Computed values

rhombohedral Mo3N2(10-11) surface (#166), N-terminated, with Mo beneath / r2SCAN / half the trace of the surface stress tensor (tensile positive): 1.2 N/m
PdP2 (C2/c), (100) surface, ending in P over Pd, from the bulk band edges / r2SCAN / electron affinity: 4.8 eV